With r2SCAN+rVV10, we obtain for one CH4 molecule in organosilicate glass (SiCOH) with CH2 as a quarter of its bridges (modelled as Si32C16O48H32) (at one cell's bottleneck, in a ring of 8 Si, 2 C and 6 O atoms, centred 1.49 Å from the nearest atom of the undisturbed glass, closest contact H to H 2.07 Å, at the transition state) (remark: the glass is a bond-switching model) a harmonic wavenumber of the guest with the glass held still (7th highest mode) of 1350 cm-1, a harmonic wavenumber of the guest with the glass held still (8th highest mode) of 1320 cm-1, a harmonic wavenumber of the guest with the glass held still (9th highest mode) of 1310 cm-1, a harmonic wavenumber of the guest with the glass held still (10th highest mode) of 380 cm-1, a harmonic wavenumber of the guest with the glass held still (11th highest mode) of 350 cm-1 and a harmonic wavenumber of the guest with the glass held still (12th highest mode) of 280 cm-1.
Calculations on one CO molecule in a-Si4O5N2 (solute at rest in its lowest-energy site in one amorphous cell, centred 2.69 Å from the nearest atom of the solute-free host, minimum solute–host separation r(C–O) = 2.78 Å) with r2SCAN+rVV10 (remark: a learned potential made the glass; for the intact gas, which may also react with the glass) yield a harmonic wavenumber of the guest with the glass held still (highest mode) of 2140 cm-1, a harmonic wavenumber of the guest with the glass held still (2nd highest mode) of 250 cm-1, a harmonic wavenumber of the guest with the glass held still (3rd highest mode) of 180 cm-1, a harmonic wavenumber of the guest with the glass held still (4th highest mode) of 130 cm-1, a harmonic wavenumber of the guest with the glass held still (5th highest mode) of 90 cm-1 and a harmonic wavenumber of the guest with the glass held still (6th highest mode) of 40 cm-1.
With r2SCAN+rVV10, we obtain for one CO molecule in low-k organosilicate glass (SiCOH) with a 1:1 CH3:Si ratio (Si22C22O33H66 supercell) (solute at rest in its lowest-energy site in one amorphous cell, centred 2.07 Å from the nearest atom of the solute-free host, minimum solute–host separation r(O–H) = 2.52 Å) (remark: the glass is a bond-switching model) a harmonic wavenumber of the guest with the glass held still (highest mode) of 2180 cm-1, a harmonic wavenumber of the guest with the glass held still (2nd highest mode) of 120 cm-1, a harmonic wavenumber of the guest with the glass held still (3rd highest mode) of 110 cm-1, a harmonic wavenumber of the guest with the glass held still (4th highest mode) of 90 cm-1, a harmonic wavenumber of the guest with the glass held still (5th highest mode) of 80 cm-1 and a harmonic wavenumber of the guest with the glass held still (6th highest mode) of 50 cm-1.
With r2SCAN+rVV10, we obtain for one CH4 molecule in porous organosilica glass (SiCOH) with Me/Si = 2/3 (simulation cell: Si27C18O45H54) (at one cell's lowest site, centred 2.9 Å from the nearest atom of the undisturbed glass, closest contacts H to H 2.53 Å and H to H 2.56 Å, at rest) (remark: the glass is a bond-switching model) a harmonic wavenumber of the guest with the glass held still (7th highest mode) of 1320 cm-1, a harmonic wavenumber of the guest with the glass held still (8th highest mode) of 1310 cm-1, a harmonic wavenumber of the guest with the glass held still (9th highest mode) of 1310 cm-1, a harmonic wavenumber of the guest with the glass held still (10th highest mode) of 150 cm-1, a harmonic wavenumber of the guest with the glass held still (11th highest mode) of 130 cm-1 and a harmonic wavenumber of the guest with the glass held still (12th highest mode) of 80 cm-1.